DFT results

hafnia (HfO2) [#137], (100) surface plane, 7.2 Å thick film | DFT (LDA) | ionization energy: 6.40 eV
MgZnF4 [#113], (100) surface plane, 7.1 Å thick film | DFT-PBEsol | ionization energy: 8.56 eV
chalcopyrite AgGaSe2 [I-42d], (110) surface, 4.3 Å film | DFT-PBE | ionization energy: 6.00 eV
Ge2SiC [P3m1], (11-20) surface, 9.0 Å film | RPBE | ionization energy: 4.49 eV